formula, symmetry, system, method, remark, result, experimental value
Ca3 O4 Sr1, #12, "(010) facet, 3.4 Å slab", HSE06@PBE, -, calculated smallest valence-to-conduction band gap at the same k-point 3.576 eV, -
Co3 Ni1 Si8, #2, "Al at the Si position (next to 2 Co and 2 Ni), 1/24 substitution", DFT-LDA, -, average DOS within approximately ±0.4 eV of the Fermi level 0.297 states/eV per atom, -
CsAsF6 (cesium hexafluoroarsenate), #148, "(11-20) facet, 7.4 Å slab", DFT (PBEsol), -, E_vac − E_VBM 9.18 eV, -
Ge1 Pd1 Ti1, #189, "(10-10) facet, 9.5 Å slab", DFT (PBE), -, average DOS within approximately ±0.2 eV of the Fermi level 0.863 states/eV per atom, -
Cs2 I6 Na1 Sc1, #225, "(110) facet, 8.4 Å slab", DFT (PBEsol), -, γ_surf 0.12 J m⁻², -
Ge2 N4 Si1, #11, -, PBE+D3(BJ), -, calculated width of the largest electronic gap close to E_F 2.944 eV; calculated energy gap between occupied and unoccupied states 2.944 eV, -
Ti2NbWCo8, Pmm2, "neutral Ti vacancy (next to 12 Co, 2 Nb and 2 Ti), 24-atom cell", DFT (PBEsol), doubtful, total magnetization of the cell 1.831 Bohr magnetons, -
SrRh2, Fd-3m, "neutral C interstitial, 24-atom cell", r2SCAN meta-GGA, -, average DOS within approximately ±0.4 eV of the Fermi level 0.883 states/eV per atom, -
CrTaO4 (chromium tantalate), #109, "(110) facet, 7.0 Å slab", DFT (PBEsol), -, E_vac − E_VBM 6.04 eV, -
Hf1 N3 Ti1 Zr1, #156, "F at the N position (next to 3 Ti and 3 Zr), 1/12 substitution", DFT (PBEsol), -, average DOS within approximately ±0.4 eV of the Fermi level 0.381 states/eV per atom, -
Mg1 O3 Sn2, #67, "2D slab, 2 monolayers", rev-vdW-DF2, -, electron affinity χ 3.75 eV, -
hcp lithium, #194, "neutral interstitial H, 48-atom cell, chemical potentials of the pure elements", DFT-LDA, doubtful: it includes the strain energy of another functional's geometry, E_form -0.79 eV, -
Ag (silver), -, "film, in (0001) orientation,, ~14 Å thick", DFT (PBE), -, a 2.937 Å; mean distance to the closest neighbouring atom 2.923 Å; thickness between the outermost atoms 11.91 Å, -
Pd4 S7 Se1, #146, -, DFT (PBE), -, ρ_calc 5.611 g/cc; mean distance to the closest neighbouring atom 2.227 Å; a 8.470 Å; length of lattice vector c 10.42 Å; average nearest-neighbor distance around Se (CN = 4) 2.484 Å; average nearest-neighbor distance around S (CN = 4) 2.423 Å, -
Ba3Pd6P3Sb2As, Cm, -, DFT (PBE), -, calculated VBM–CBM gap 0.00 eV, -
Al7 Ni1, #139, "Ga at the Al position (next to 12 Al), 7.14% Ga doping", DFT (PBEsol), -, average DOS within approximately ±0.4 eV of the Fermi level 0.381 states/eV per atom, -
TaMo, Cmmm, "(100) surface, 9.6 Å film", DFT (PBE), -, work function 3.84 eV, -
rocksalt lead selenide, #225, "(110) facet, 8.8 Å slab", DFT (PBE), -, E_vac − E_VBM 4.71 eV, -
B2 RuTi, -, "(110) facet, 8.6 Å slab", r2SCAN meta-GGA, -, work function 4.62 eV, -
N5 Sc4 Y1, #12, "(100) facet, 4.7 Å slab", HSE06 hybrid DFT, -, work function 3.93 eV, -
Ge1 S1 Se1 Sn1, #160, "(11-20) facet, 6.0 Å slab", PBE0@PBE, -, calculated smallest valence-to-conduction band gap at the same k-point 2.380 eV, -
CoCuAl, F-43m, "(110) surface, 9.7 Å film", DFT-LDA, -, average DOS within approximately ±0.2 eV of the Fermi level 0.821 states/eV per atom; max. atomic spin moment m_s 0.548 Bohr magnetons, -
anatase titanium dioxide, #141, "(110) facet, 4.0 Å slab", r2SCAN+rVV10, -, γ_surf 1.88 J m⁻², "TiO2 (anatase, I41/amd): mean surface energy 0.74 J/m² (anhydrous surface)"
Ga1 In3 O6, #146, -, MACE-MPA-0+D3(BJ) (machine-learned potential), -, formation energy from the elements -1.85 eV atom⁻¹, -
Cs2MnTe2, C2/c, "Rb substituting for Cs, 1 in 12", r2SCAN+rVV10, -, total magnetization of the cell 0.000 Bohr magnetons; max. atomic spin moment m_s 4.351 Bohr magnetons, -
Al1 As2 Ga2 Sb1, #119, "(100) facet, 8.4 Å slab", DFT (PBEsol), -, electron affinity χ 4.06 eV, -
Y2Sc4AlInN8, P-1, -, DFT-LDA, -, CBM effective mass 0.34 mₑ, -
InGaZnO4 (IGZO), #74, "neutral Zn on the In site, 28 atoms per supercell", r2SCAN meta-GGA, -, total magnetization of the cell 1 Bohr magnetons; max. atomic spin moment m_s 0.131 Bohr magnetons, -
In2 P1 Sb1, #160, "Se at the Sb position, 1/7 substitution", DFT (PBEsol), -, a 4.375 Å; length of lattice vector c 21.47 Å; ⟨d⟩ from the doped site to its 4 NNs 2.735 Å; relative change in mean atomic volume -0.661 %, -
Ge1 Si1 Th2, #26, -, DFT (PBEsol), -, bulk modulus B_0 99 GPa, -
Ga2 In3 N5, #8, "Zr at the In position (site 1 of 3), 1/9 substitution", PET-OMat-S (machine-learned potential), -, energy of substitution -3.18 eV, -
Ca2 N2 Zn1, #139, "(100) facet, 8.9 Å slab", DFT-LDA, doubtful: it includes the strain energy of another functional's geometry, γ_surf 1.53 J m⁻², -